| Compound | Symmetry | System | Functional | Remark | Result |
|---|---|---|---|---|---|
| CdSnSCl2 | Cmcm | sheet, 1 layer | rVV10 | - | heat of formation -0.92 eV per atom |
| AlCTi₃ | R3̄m | - | r2SCAN+SOC | - | DOS within ~0.4 eV of EF 0.651 states/eV per atom |
| GeO₆Pd₂ | - | neutral vacant oxygen site (next to 2 Ge and 1 Pd) in a sheet, supercell of 27 atoms | DFT-PBEsol | doubtful | E_vac − E_CBM 6.20 eV |
| KO₄Ru | I4₁/a | - | DFT-PBEsol | - | magnetic moment 0.17 μB/atom |